First-principles data

Task: estimate the PBE result for RbPbI2Br in P4/mmm (under an applied pressure of 2 GPa).
Answer: mean electron effective mass 0.15 electron masses

Task: estimate the PBE+U result for SrMn2P2O10 in Fddd.
Answer: volume 11.9 Å³ per atom